| Formula | Symmetry | Case | Theory | Remark | Result |
|---|---|---|---|---|---|
| (2×1)-reconstructed Si<sub>0.5</sub>Ge<sub>0.5</sub>(100) surface with each dimer atom capped by a single hydrogen atom | - | reaction Si-H* + SiH2(NEt2)2 → Si-SiH2(NEt2)* + HNEt2 (ligand exchange on a hydrogen-ended surface), surface supercell of 1.22 nm² | rev-vdW-DF2//r²SCAN+rVV10 | not checked against measurements; a higher saddle may lie on the way; a lower path may exist; one random arrangement of the alloy; the saddle covers only part of the step | activation barrier relative to the adsorbed state 0.93 eV; transition-state energy relative to the separated reactants 0.32 eV; effective energy barrier including the desorption step (largest climb from any state to any later state) 0.93 eV |
| CH<sub>3</sub> adsorbate on the silicon-terminated (10-12) face of NbSi<sub>2</sub> already covered by 9.8 additional silicon atoms per square nanometer | - | A = 1.53 nm² | rev-vdW-DF2 | this method missed its lab check on clean surfaces | E<sub>ads</sub> (negative if bound) -2.79 eV; adsorption energy relative to that on the clean surface (positive = destabilized) -0.24 eV |
| thermal MoSi<sub>2</sub> ALD on Si-terminated hexagonal MoSi<sub>2</sub>(10-11) using a MoCl<sub>4</sub>/Si<sub>3</sub>H<sub>8</sub> pulse sequence | - | doses: 10 Pa for 2 s then 100 Pa for 10 s, with 5 s purges | a mean-field microkinetic model on optB88-vdW//rev-vdW-DF2 (worse than guessing on published processes) | this model missed its lab check; some by-products' volatility is assumed; saturation is unsure, as dense layers rebuild the surface; self-limited growth | net growth per cycle (GPC) of Mo at 200 °C 2.6 atoms/nm²; net growth per cycle (GPC) of Si at 200 °C 5.1 atoms/nm² |
| reaction SiH<sub>3</sub>CH<sub>3</sub>* → SiH<sub>2</sub>CH<sub>3</sub>* + H* on Ru/Si-terminated CsCl-type RuSi(110) precovered with 14.4 Si per nm² | - | A = 0.97 nm² | r²SCAN+rVV10//rev-vdW-DF2 | the same calculation in rev-vdW-DF2 missed its lab check on clean surfaces' barriers; the surface itself rearranges | reverse reaction barrier with respect to separately adsorbed products 1.08 eV |
| a-Al<sub>2</sub>O<sub>3</sub>/a-InGa<sub>3</sub>Zn<sub>2</sub>O<sub>8</sub> stack | - | Zn atom (bonded to 5 O at 1.99 to 2.19 Å; 1.2 Å from the defect's centre; 0.9 Å into the amorphous InGa3Zn2O8 from the interface) at a Ga vacancy with added H (charge 0; 1.5 Å into the amorphous InGa3Zn2O8 from the interface) in a stack | PBEsol ΔSCF on HSE06 geometries | atoms' shifts narrowly missed their lab check; one small model of the interface; includes a wider rearrangement of the stack; atoms move off their sites | E<sub>B</sub> − ⟨E<sub>B</sub>⟩ for Zn 2p (average taken inside the amorphous InGa<sub>3</sub>Zn<sub>2</sub>O<sub>8</sub> without the defect) 0.28 eV; ΔE<sub>init</sub>(Zn 2p) relative to the mean binding energy inside defect-free a-InGa<sub>3</sub>Zn<sub>2</sub>O<sub>8</sub> 0.01 eV; screening contribution to the Zn 2p binding-energy shift with respect to the average inside the a-InGa<sub>3</sub>Zn<sub>2</sub>O<sub>8</sub> without the defect 0.27 eV |
| zinc-blende AlAs | F-43m | O on As's site next to interstitial H, charge 0, atom: O with 3 Al at 1.87 to 1.96 Å, part of the defect | r²SCAN ΔSCF | such values missed their lab check; one k-point can split like atoms by about 0.3 eV | O 1s core-level shift with respect to O_As in the +1 charge state -0.62 eV; initial-state term of ΔE<sub>B</sub>(O 1s) (reference: O on the As site, defect charge +1) -0.74 eV; final-state screening term in ΔE<sub>B</sub>(O 1s) relative to O_As(q = +1) 0.12 eV |
| bixbyite indium oxide | - | Te<sub>O</sub>, net magnetization 0 μB (q = +2), 1 μB (q = +1) | DD-r²SCAN | one charge is never the lowest (negative U); from an extrapolated curve; such barriers missed their lab check, and real ones can be far lower | classical e⁻ capture barrier (CCD curve crossing, q<sub>initial</sub> = +2) 0.03 eV; electron capture barrier from Marcus theory (initial charge state +2) 0.04 eV |
| alpha-alumina | R-3c, no. 167 | (Si<sub>Al</sub> + N<sub>O</sub>) complex, minimum-energy configuration at every charge state | DD-r²SCAN | the supercell may bias an open shell's anisotropy; not checked against measurements | strain derivative of the defect formation energy, dE_f/dε, for biaxial tension in the (001) plane, q = +1, E<sub>F</sub> at the VBM 90 meV/%; strain derivative of the defect formation energy for uniaxial stress along [100] (tensile strain positive), charge state +1, E<sub>F</sub> at the VBM, minimum over defect orientations 13 meV/%; max. dE_f/dε over orientations (uniaxial stress ∥ [100], tensile ε > 0, q = +1, E<sub>F</sub> = E<sub>VBM</sub>) 48 meV/% |
| cubic purple plague | Fm-3m, no. 225 | vacancy-mediated Rh diffusion, on the Al sublattice, in a pair with one Al vacancy | r²SCAN | - | q<sub>Bader</sub>(Rh) at the transition state -1.06 e; magnetic moment of Rh at the transition state 0 μB; relaxation volume at the saddle point 1.6 Å^3; shortest Rh-Al interatomic distance at the saddle point 2.50 Å; shortest Rh-Au interatomic distance at the saddle point 2.65 Å |
| bare monoclinic HfO2(001) | - | N atom (in C10H30N5Ta; bonded to 2 C and Ta, and to Hf of the surface; N-C 1.48 Å, N-Ta 2.70 Å, N-surface Hf 2.25 Å) of reacted Ta(NMe2)5 (split into C8H24N4Ta (on Hf and O) and C2H6N (on Hf)), coverage 0.95 per nm² | HSE06 ΔSCF on r²SCAN+rVV10 geometries | not checked against measurements; the surface is metastable, as it has a lower form; includes a rearrangement of the slab; other products may be lower | N 1s core-level shift referenced to N with 2 C neighbours and one Ta neighbour in Ta(NMe2)5 vapour, averaged over 5 such atoms 0.03 eV |
| hydroxylated wurtzite ZnO(10-10) bearing terminal OH, bridging OH and H<sub>2</sub>O at 3.0, 3.0 and 3.0 per nm² respectively | - | surface Zn atom (bonded to 4 O, and to 2 O of the adsorbate; 1.2 Å below the adsorbate-free surface's top heavy atom) beside reacted acetylacetone (enol) (split into C5H7O2 (on Zn) and H (on O)), θ = 0.75 nm⁻² | r²SCAN+rVV10 | other products may be lower | distance from Zn to its nearest bonded O neighbour 2.07 Å; longest Zn–O bond 2.17 Å; shortest Zn(surface)–O(adsorbate) bond length 2.11 Å; maximum bond length r<sub>max</sub>(Zn–O_ads) 2.16 Å |
| a-InGaZnO<sub>4</sub> | - | O atom (bonded to 2 In, 1 Ga and 1 Zn; 2.82 Å from the defect) at an O vacancy with one H 2.7 Å away (charge -1; as H on metal; the missing O was bonded to 1 In and 2 Zn; the metals nearest to the vacant site are Zn at 1.2 Å, Zn at 1.8 Å, In at 2.3 Å, Ga at 2.9 Å and Ga at 2.9 Å) | LAK on r²SCAN geometries | such values missed their lab check; a learned potential made the glass; metals trap two of the electrons, and in HSE06 such forms are almost never as stable as charge +1 | ¹⁷O QCC (C_Q) -1.70 MHz |
| Ir(111), with a quarter layer of O in fcc hollows (2×2) | - | band of the C-H stretch of CH bonded to two C and Ru (the lower in wavenumber of 2 such; one mode per cell) at the reacting site after the step Ru(EtCp)2 → C14H17Ru* + H* (Ru(EtCp)2 dissociates at a C-H bond of an ethyl's CH3), simulation cell of 1.0 nm² | PBEsol | the product may have lower forms | mean length of the bonds involved in the stretch 1.096 Å |
| zinc-blende gallium arsenide | F-43m, no. 216 | Zr<sub>Ga</sub>, charge state q = 0, spin S = 1/2 | r²SCAN | - | minimum principal value of the onsite force-constant tensor Φ<sub>ii</sub> of the zirconium atom 12.1 eV/Å²; middle eigenvalue of the on-site force-constant matrix of Zr 12.1 eV/Å²; Zr self-force constant along the stiffest principal axis 12.8 eV/Å² |
| a-ZrF<sub>4</sub> | - | reaction Zr(NMe2)4* → Zr vacancy + Zr(NMe2)4(g) at a top Zr atom (originally bonded to 6 F), cell area 1.39 nm² | rev-vdW-DF2//r²SCAN+rVV10 | not checked against measurements; a state may be metastable; one site of one small amorphous model | E<sub>des</sub> of the etch product 2.09 eV |
| the reactant complex of the gas-phase protolysis Mo(CH3O)Cl4 + CH3OH → Mo(CH3O)2Cl3 + HCl | - | doublet | PW6B95-D3(BJ)//ωB97X-D3(BJ) | not checked against measurements | relative enthalpy ΔH at 298 K (isolated reactants taken as zero) -77.3 kJ mol⁻¹ |